First-principles data

MoCr (space group Fd-3m), (311) surface, 7.2 Å film by DFT-r2SCAN → work function 3.98 eV
Pd2Cu2Sn (space group C2/m), (010) surface, t_film = 8.0 Å by DFT-r2SCAN → work function 4.67 eV
La4Ag3Cu (space group P4/mmm), (110) surface, 13.1 Å film by HSE03 → work function 2.86 eV
Fe3Co2Ni3 (space group P4mm), (110) surface, t_film = 6.9 Å by GAM → work function 4.32 eV
HfTaSi, (001) slab, film thickness ~7 Å, plane indexed on the ordered lattice, Zr replacing the outermost Hf atoms by DFT-HSE06 → work function 3.05 eV
In2GaTe2Se (space group I4mm), (100) surface, t_film = 8.4 Å by DFT-HSE06 → work function 4.55 eV
Ti3Cu2 (space group I4/mmm), (110) surface, t_film = 6.5 Å by DFT-r2SCAN → work function 4.35 eV
RuNi3Cu2 (space group P3m1), (11-20) surface, t_film = 5.1 Å by HISS (remark: doubtful) → work function 4.17 eV
NbRu2Fe (space group P4/mmm), (110) surface, t_film = 4.4 Å by mBEEF → work function 4.57 eV
NiCu3 (space group P4/mmm), (110) surface, t_film = 8.8 Å by DFT-r2SCAN → work function 4.73 eV
Hf2IrSi2 (space group Immm), (100) surface, t_film = 5.6 Å by r2SCAN+SOC → work function 4.41 eV
Y4CuIn (space group P2_1/m), (010) surface, t_film = 13.9 Å by DFT-HSE06 → work function 2.70 eV
Zr3SiO (space group Cmcm), (100) surface, 7.0 Å film by r2SCAN+SOC → work function 3.13 eV
La5CoAu2 (space group Pbam), (010) surface, t_film = 6.2 Å by DFT-HSE06 → work function 2.99 eV
Ta4Mo3 (space group R-3m), (0001) surface, t_film = 6.5 Å by DFT-PBEsol → work function 3.78 eV
AuCu5 (space group P-62m), (10-10) surface, t_film = 3.9 Å by r2SCAN+SOC (remark: doubtful) → work function 4.57 eV
IrCoGe2 (space group P4/mmm), (110) surface, t_film = 4.1 Å by DFT-PBEsol → work function 4.99 eV
YZr3 (space group P6_3/mmc), (0001) surface, t_film = 10.4 Å by mBEEF → work function 3.75 eV
TaMoS2Te2, Nb at the Ta position in a sheet, 1 out of 6 by DFT-r2SCAN (remark: doubtful) → work function 4.97 eV
AgTlO2 (space group R-3m), (11-20) surface, 6.9 Å film by DFT (LDA) → work function 5.68 eV
CuGe2P3 (space group Cc), (010) surface, 11.3 Å film by DFT-r2SCAN → work function 4.79 eV
RuNi4Al5 (space group C2/m), (100) surface, t_film = 11.8 Å by DFT-PBEsol → work function 4.38 eV
Sr2TaO4 (space group I4/mmm), (100) surface, 10.0 Å film by DFT-PBEsol → work function 2.62 eV
MoIr2Co (space group I4/mmm), (100) surface, t_film = 5.7 Å by DFT-PBEsol → work function 5.05 eV
Ir3Cu2 (space group R-3m), (10-11) surface, 6.9 Å film by r2SCAN+SOC → work function 5.03 eV
Fe2CoNi (space group R3m), (11-20) surface, 7.4 Å film by DFT-PBEsol (remark: doubtful: the cells may differ in a second way, such as a distortion that only some of them made, so their differences needn't come from the stated change) → work function 4.24 eV
W2B3 (space group Imm2), (100) surface, t_film = 6.1 Å by DFT-HSE06 → work function 5.13 eV
Pd5Au2Te (space group I4/mmm), (100) surface, t_film = 10.2 Å by TASK → work function 4.43 eV
Sc6Au5Ag, (010) film, about 7 Å thick ({110} on the underlying cubic axes), with Cu for the outermost Au by DFT-r2SCAN → work function 3.42 eV
NbNi (space group P4/mmm), (110) surface, t_film = 3.8 Å by DFT (LDA) → work function 4.23 eV
IrRh3, (111) slab, approx. thickness 11 Å, Sb instead of the outermost Ir by DFT-r2SCAN → work function 4.73 eV
TiPdAl (space group P6_3/mmc), (10-10) surface, t_film = 15.4 Å by DFT-PBEsol → work function 4.92 eV